Calculated properties

α-cristobalite SiO2(101) with 4.9 single silanols per nm², surface O atom (bonded to Si, and to Si of the adsorbate; 0.4 Å below the adsorbate-free surface's top heavy atom) beside the adsorbed product of the step O-Si(nPr)Cl2* + H2O → O-Si(nPr)Cl(OH)* + HCl (earlier: Si(nPr)Cl3 binds at O-H and loses Cl as HCl), coverage 0.61 per nm² by r2SCAN+rVV10 (remark: the product may have lower forms) → oxygen–silicon bond length 1.61 angstrom, O–Si bond length to the adsorbate 1.62 angstrom